First-principles data

We ran r2SCAN+U on rhombohedral MgF<sub>2</sub> (magnesium difluoride) (R-3) and found that its magnetic moment per atom is 0.00 μB/atom.
When rhombohedral RhLu<sub>3</sub>O<sub>6</sub> (R-3) is calculated with HSE06, the calculated smallest direct gap is 3.89 eV.
We ran r2SCAN+U on orthorhombic RuMnO<sub>3</sub> (Pnma) and found that its formation energy from the elements is -1.54 eV per atom.
When tetragonal IrNdP (I4<sub>1</sub>md) is calculated with r2SCAN (remark: 4f moments left out), the magnetic moment per atom is 0.00 μB/atom.
When cubic Mn<sub>2</sub>Ge (Fm-3m) is calculated with r2SCAN, the cell volume per atom is 17.7 A^3/atom.
When hexagonal RuMnAs (P-62m) is calculated with r2SCAN, the formation energy from the elements is -0.39 eV per atom.
We ran r2SCAN+rVV10 on rhombohedral ordered AgI<sub>0.5</sub>Cl<sub>0.5</sub> (R-3m) and found that its formation energy from the elements is -0.45 eV per atom.
We ran r2SCAN+rVV10 on monoclinic Bi<sub>5</sub>AgMn<sub>2</sub>Ca<sub>5</sub> (C2) and found that its maximum magnetic moment on an individual atom is 4.14 Bohr magnetons, its volume magnetization μ<sub>0M</sub> is 0.00 T and its energy gain of the FM state over the most stable alternative spin configuration is -64.6 meV per magnetic atom.
We ran r2SCAN on Ni3SnBiS2 (R-3m) and found that its cell volume per atom is 17.1 A^3/atom.
We ran HSE06 on orthorhombic ordered BeSe<sub>0.6</sub>S<sub>0.4</sub> (Cmc2<sub>1</sub>) and found that its formation energy from the elements is -1.03 eV per atom.
We ran r2SCAN+U on rhombohedral NbNi<sub>2</sub>Ba<sub>3</sub>O<sub>9</sub> (R3m) and found that its maximum magnetic moment on an individual atom is 2.03 Bohr magnetons and its volume magnetization μ<sub>0M</sub> is 0.17 T.
When triclinic MnCsS<sub>2</sub> (P-1) is calculated with r2SCAN, the formation energy from the elements is -1.16 eV per atom.
We ran BEEF-vdW on rhombohedral PdLiF<sub>3</sub> (R3c) and found that its cell volume per atom is 13.0 A^3/atom.
We ran r2SCAN on monoclinic Be<sub>2</sub>NaRbF<sub>6</sub> (C2/m) and found that its magnetic moment per atom is 0.00 μB/atom.
We ran r2SCAN+rVV10 on PtPoO4 (Cmmm) and found that its cell volume per atom is 13.0 A^3/atom.
We ran r2SCAN+rVV10 on MnTh2N2 (I4/mmm) and found that its maximum magnetic moment on an individual atom is 4.86 Bohr magnetons, its volume magnetization μ<sub>0M</sub> is 0.00 T, its modulus of the electron spin polarization P(E<sub>F</sub>) is 0.0 % and its energy gain of the FM state over the most stable alternative spin configuration is -36 meV per magnetic atom.
We ran r2SCAN on rhombohedral SnZn<sub>3</sub>Ir<sub>5</sub>Mn (R3m) and found that its cell volume per atom is 14.3 A^3/atom.
When GdMgCu4 (F-43m) is calculated with r2SCAN, the volumetric mass density is 7.78 g/cm³, the decomposition energy (negative if stable) is -35 meV per atom, the cohesive energy per atom is 3.75 eV per atom and the N(E<sub>F</sub>) is 0.44 per eV per atom.
We ran PBE on tetragonal MnSc<sub>2</sub> (I4/mcm) and found that its cell volume per atom is 19.9 A^3/atom.
When orthorhombic LiRbO (Pnma) is calculated with r2SCAN+rVV10, the incompressibility is 37 GPa.
When tetragonal AgFeS<sub>2</sub> (silver iron disulfide) (I-42d) is calculated with r2SCAN, the formation energy from the elements is -0.44 eV per atom.
We ran r2SCAN on monoclinic BeCuCs<sub>2</sub>F<sub>6</sub> (P2<sub>1</sub>/m) and found that its formation energy from the elements is -2.86 eV per atom.
When Na2HgSnSe4 (I-42m) is calculated with r2SCAN+rVV10, the volumetric mass density is 4.68 g/cm³, the decomposition energy (negative if stable) is 70 meV per atom and the cohesive energy per atom is 2.86 eV per atom.
When Rh2TlGa (P63/mmc) is calculated with r2SCAN, the magnetic moment per atom is 0.00 μB/atom.